{"compound": "bare (0001) face of beta-Si3N4", "system": "O atom (bonded to O, and to N of the surface) of intact adsorbed O2, surface coverage 0.67 nm⁻²", "method": "PBEsol ΔSCF on r²SCAN+rVV10 geometries", "remark": "not checked against measurements; the surface is metastable, as it has a lower form; at best metastable, as a reacted form is lower; less sure, as electrons probably drifted into a level that the hole pulls down", "core-level O 1s binding-energy shift (relative to O bonded to 2 H in gaseous H2O) [eV]": -0.25}
{"compound": "non-crystalline In–Ga–Zn oxide with [In]:[Ga]:[Zn] = 3:1:1", "system": "O atom (bonded to 2 In and 2 Zn; 2.58 Å from the defect) at an O vacancy (charge +2; the missing O was bonded to 2 In and 2 Zn; nearest metals Zn at 2.2 Å, In at 2.4 Å, In at 2.5 Å, Zn at 2.7 Å and Ga at 3.4 Å)", "method": "r2SCAN meta-GGA", "remark": "not checked against measurements; a learned potential made the glass; without the cell's charged background, about 0.2 eV higher per unit of positive charge; with the core hole its sign may differ", "initial-state O 1s binding-energy shift (relative to its element's mean in the defect-free film) [eV]": 0.64, "initial-state O 1s binding-energy shift (relative to the same atom without the defect) [eV]": 0.18}